When amorphous Co74P18Nb8 is calculated with r2SCAN (remark: a learned potential made the glass), the harmonic heat capacity (500 K) is 0.424 J/(g K) and the harmonic heat capacity (600 K) is 0.429 J/(g K).

We ran r2SCAN+rVV10 on amorphous Hf51Al20Y15La14 oxide (remark: a learned potential made the glass) and found that its harmonic heat capacity (500 K) is 0.390 J/(g K) and its harmonic heat capacity (600 K) is 0.403 J/(g K).

We ran r2SCAN+rVV10 on amorphous Si92Sr8 oxide (remark: a learned potential made the glass) and found that its harmonic heat capacity (100 K) is 0.258 J/(g K), its harmonic heat capacity (150 K) is 0.396 J/(g K), its harmonic heat capacity (200 K) is 0.512 J/(g K), its harmonic heat capacity (250 K) is 0.609 J/(g K), its harmonic heat capacity (300 K) is 0.692 J/(g K) and its harmonic heat capacity (400 K) is 0.817 J/(g K).

When melt-quenched amorphous Se0.89In0.11 is calculated with r2SCAN+rVV10 (remark: a learned potential made the glass), the harmonic heat capacity (100 K) is 0.222 J/(g K), the harmonic heat capacity (150 K) is 0.258 J/(g K), the harmonic heat capacity (200 K) is 0.274 J/(g K), the harmonic heat capacity (250 K) is 0.283 J/(g K), the harmonic heat capacity (300 K) is 0.288 J/(g K) and the harmonic heat capacity (400 K) is 0.294 J/(g K).

We ran r2SCAN+rVV10 on melt-quenched amorphous Si0.5Al0.4Ti0.1O1.8 (remark: a learned potential made the glass) and found that its harmonic heat capacity (100 K) is 0.255 J/(g K), its harmonic heat capacity (150 K) is 0.412 J/(g K), its harmonic heat capacity (200 K) is 0.545 J/(g K), its harmonic heat capacity (250 K) is 0.656 J/(g K), its harmonic heat capacity (300 K) is 0.746 J/(g K) and its harmonic heat capacity (400 K) is 0.878 J/(g K).

We ran r2SCAN on a-Fe0.39B0.33Co0.28 (remark: a learned potential made the glass) and found that its harmonic heat capacity (100 K) is 0.218 J/(g K), its harmonic heat capacity (150 K) is 0.326 J/(g K), its harmonic heat capacity (200 K) is 0.399 J/(g K), its harmonic heat capacity (250 K) is 0.448 J/(g K), its harmonic heat capacity (300 K) is 0.481 J/(g K) and its harmonic heat capacity (400 K) is 0.523 J/(g K).

We ran r2SCAN on a-Co0.64B0.27Mo0.09 (remark: a learned potential made the glass) and found that its harmonic heat capacity (500 K) is 0.473 J/(g K) and its harmonic heat capacity (600 K) is 0.483 J/(g K).

When melt-quenched amorphous SnGaInOx (Sn:Ga:In = 56:23:21) is calculated with r2SCAN+rVV10 (remark: a learned potential made the glass), the harmonic heat capacity (500 K) is 0.458 J/(g K) and the harmonic heat capacity (600 K) is 0.473 J/(g K).

When melt-quenched amorphous Se0.62Ge0.25Ga0.13 is calculated with r2SCAN+rVV10 (remark: a learned potential made the glass), the harmonic heat capacity (500 K) is 0.321 J/(g K) and the harmonic heat capacity (600 K) is 0.323 J/(g K).

We ran r2SCAN+rVV10 on melt-quenched amorphous Al0.6Zr0.4O1.7 (remark: a learned potential made the glass) and found that its harmonic heat capacity (500 K) is 0.724 J/(g K) and its harmonic heat capacity (600 K) is 0.757 J/(g K).

We ran r2SCAN+rVV10 on melt-quenched amorphous Sn0.65Ga0.35O1.82 (remark: a learned potential made the glass) and found that its harmonic heat capacity (100 K) is 0.164 J/(g K), its harmonic heat capacity (150 K) is 0.248 J/(g K), its harmonic heat capacity (200 K) is 0.315 J/(g K), its harmonic heat capacity (250 K) is 0.365 J/(g K), its harmonic heat capacity (300 K) is 0.402 J/(g K) and its harmonic heat capacity (400 K) is 0.450 J/(g K).

We ran r2SCAN+rVV10 on melt-quenched amorphous B0.51Ti0.25Al0.24O1.63 (remark: a learned potential made the glass) and found that its harmonic heat capacity (500 K) is 1.02 J/(g K) and its harmonic heat capacity (600 K) is 1.09 J/(g K).